Simulation summary

At the r2SCAN level, SnGe (F-43m) shows a magnetization M of 0.00 μ_B/atom.
At the r2SCAN+rVV10 level, the (110) surface of AgCd₂InSe₄ (I4̄2m, tetragonal) shows an E_surf of 0.47 J m-2.
According to r2SCAN, Y₃PtO (Cmcm, orthorhombic) has a mean atomic volume of 20.7 A^3/atom.
At the r2SCAN+U level, La4MgMo2O12 (R-3) shows a mass density of 6.68 g/cm3 and an E_compound − E_competing phases of 25 meV/atom.
At the r2SCAN+rVV10 level, perovskite GdTiO₃ shows a ΔH_f of -3.56 eV per atom.
According to r2SCAN, Nb₂CrB₂ (P4/mbm, tetragonal) has a mean interband contribution to Im ε between 800 and 2500 nm of 46.3, a ⟨σ_abs⟩/V over the 700–1350 nm band for a small sphere in H₂O of 3.8 μm² per μm³ and a ⟨σ_abs⟩/V over the 400–700 nm band for a small sphere in H₂O of 10.5 μm² per μm³.
According to r2SCAN, BaCdSbF (P4/nmm, tetragonal) has an elastic shear modulus of 22 GPa and a Young's modulus (Y) of 56 GPa.
According to r2SCAN, Mg₂NiTa₂O₈ (C2/c, monoclinic) has a mass density of 7.00 g/cm3, an E_compound − E_competing phases of 30 meV/atom and a crystal binding energy relative to isolated atoms of 6.36 eV per atom.
At the r2SCAN+rVV10 level, Ce₆MgS₁₂ (R3̄, rhombohedral) (remark: the magnetic order is undecided) shows a maximum on-site magnetic moment of 0.56 Bohr magnetons, a saturation magnetization of 0.00 T, an unsigned degree of spin polarisation at E_F of 0.00 % and an energy by which FM order is favored over the best competing order of -4 meV per magnetic atom.
At the r2SCAN+rVV10 level, MgRh₂ (Pnma, orthorhombic) shows a calculated energy band gap of 0.00 eV.
At the a photodiode's simulation (drift-diffusion, with HSE06's gap and AMSET on r2SCAN's bands) level, ordered Sc₀.₅Ga₀.₅N (Pmc2₁, orthorhombic) (wavelength: 266, thickness: 1000, diameter: 30, bias: 2, gap: HSE06, bands: semilocal) shows a photodiode cut-off frequency of 23.50 GHz, a photodiode quantum efficiency (QE) at 266 nm of 100 %, a bandwidth-efficiency product of 23.49 GHz and a saturation current density J_sat of 3871.3 A/cm².
Measurements on SrSnO3 (perovskite, Pnma) find an optical gap of 4.06 eV. At the GW (G₀W₀@r2SCAN) level, tetragonal strontium tin oxide (I4/mcm, tetragonal) (start: r²SCAN) shows a calculated energy band gap of 4.12 eV.
According to HSE06, Mg₄SiS₆ (Cc, monoclinic) has a calculated energy band gap of 3.82 eV.
At the r2SCAN level, SrCaF4 (Cmc21) shows an optical dielectric constant of 2.14.
According to r2SCAN+rVV10, double perovskite cesium sodium scandium chloride has a mean atomic volume of 28.1 A^3/atom.
At the r2SCAN level, Nd₃GaTe₂ (C2/m, monoclinic) (temperature: 300) shows a proportion of heat-carrying phonon scattering due to four-phonon interactions in an r2SCAN BTE calculation at 300 K of 9.9 % and a Λ at κ_cum/κ_L = 0.5 (r2SCAN phonon BTE, 300 K) of 40.0 nm.
At the r2SCAN level, Ti₃CrAl₂ (P3̄m1, trigonal) shows a ΔH_f of -0.28 eV per atom.
According to r2SCAN, LiMg₃Pb₂ (Pn3̄m, cubic) has a bulk modulus K of 36 GPa.
According to r2SCAN, the (211) surface of CaSnO₃ (calcium metastannate) (I4/mcm, tetragonal) (remark: perhaps lowered by a distortion) has an E_surf of 1.30 J m-2.
In experiments on PtS (P42/mmc), the band gap is 0.64 eV (tetragonal, B17, polycrystal, thermal gap, p-type). According to HSE06, PtS (P42/mmc) has a calculated smallest direct band-gap energy E_g,dir of 1.76 eV and a calculated E_gap with SO coupling of 1.48 eV.
At the r2SCAN level, Hf₂Pd (I4/mmm, tetragonal) shows a mass density of 13.32 g/cm3, an E_compound − E_competing phases of -48 meV/atom and a DOS at the Fermi level of 0.58 per eV per atom.
According to r2SCAN, PdIn₂ (Fm3̄m, cubic) has a magnetization M of 0.00 μ_B/atom.
According to r2SCAN, Co2Al (P4/mmm) has a maximum on-site magnetic moment of 2.17 Bohr magnetons, a saturation magnetization of 0.85 T, an unsigned degree of spin polarisation at E_F of 40 % and an energy by which FM order is favored over the best competing order of 23 meV per magnetic atom.
At the r2SCAN level, LaTa₂O₆ (C2/m, monoclinic) shows a spin polarization of the current (negative for minority spin) of 0.00 %, a min. plasma freq. over all directions of 0.05 eV, a maximum directional plasma frequency ω_p,max of 4.06 eV, a product of bulk resistivity and electron mean free path of 60.2 10⁻¹⁶ Ω m², a ρλ along the best axis of 20.7 10⁻¹⁶ Ω m² and an rms electron velocity at the Fermi level of 6.90 10⁵ m/s.
According to r2SCAN, BaSr₈Ca₄ (I4/m, tetragonal) has a mass density of 2.42 g/cm3, an E_compound − E_competing phases of 18 meV/atom, a crystal binding energy relative to isolated atoms of 1.90 eV per atom and a DOS at the Fermi level of 0.44 per eV per atom.
At the HSE06 level, Sc₆MoO₁₂ (R3̄, rhombohedral) shows a calculated energy band gap of 3.96 eV.
According to derived from AMSET without the carriers' screening of phonons (r2SCAN's bands fitted to HSE06's, with spin-orbit coupling), and from the phonons' Boltzmann equation (r2SCAN+rVV10), chalcopyrite copper gallium ditelluride has a figure of merit zT at 300 K and optimal hole doping, with κ_l from first principles of 0.0359.
At the r2SCAN with the coupling to phonons level, Sc4GaS2 (Cmcm) shows a γ (r2SCAN, with SOC correction if any) of 15.63 mJ/(mol K²).
According to r2SCAN+U, Li₄Ni₃Ti₃Sb₂O₁₆ (C2, monoclinic) (temperature: 300, grain: 50) has a four-phonon scattering fraction for heat-carrying modes at 300 K from the Boltzmann transport equation with r2SCAN+U of 6.7 %, a mean free path at which the normalized cumulative κ_ph reaches 0.5 at 300 K in r²SCAN+U BTE calculations of 56.3 nm and a ratio of polycrystalline (50 nm grains) to single-crystal lattice thermal conductivity at 300 K in r2SCAN+U of 53.5 %.
According to strained cells' levels (r2SCAN, without spin-orbit coupling), TiGeTe₄ (Cmc2₁, orthorhombic) has a deformation potential constant for holes of 1.6 eV.
According to linear response in r2SCAN, Ca₃Cu₄Si₄ (Immm, orthorhombic) has an electron-phonon coupling constant λ of 0.43.
At the r2SCAN level, CuGaSeS (I2₁2₁2₁, orthorhombic) shows a ΔH_f of -0.64 eV per atom.